With r²SCAN + harmonic transition-state theory, we obtain for a threefold-coordinated Ge with a dangling bond, bonded to two Ge and one Si, near the interface of SiO₂ on strain-relaxed Si₀.₂₅Ge₀.₇₅(001) (0.5 Å into the Si0.25Ge0.75 from interface 2, total charge 0, reaction: Ge-H + HF → Ge-F + H2) (remark: one path at one site in one model; the products have a lower arrangement; only H's modes are counted; no tunnelling; not checked against measurements) a hydrogen/deuterium rate ratio of the back reaction at 125 °C of 2.3 and a hydrogen/deuterium rate ratio of the back reaction at 400 °C of 2.1.
With r²SCAN + harmonic transition-state theory, we obtain for a Si dangling bond (backed by three Si, a centre of the Pb family) near the interface of SiO2 on Si(001) (0.9 Å into the Si from interface 1, total charge 0, reaction: Si-H + H2O → Si-OH + H2) (remark: one path at one site in one model; only H's modes are counted; no tunnelling; not checked against measurements) a hydrogen/deuterium rate ratio of the back reaction at 125 °C of 1.8 and a hydrogen/deuterium rate ratio of the back reaction at 400 °C of 1.9.